First-principles data

formula; symmetry; case; functional; remark; RPBE ΔE_ads(*F) [eV]
monoclinic hafnium tantalum carbide (Hf2Ta2C3); No. 12; (31-1) facet, slab: large; RPBE; -; -1.69
monoclinic intermetallic YCu11Al; No. 12; slab: large; RPBE; −1.79 eV and −2.02 eV on other faces; -1.742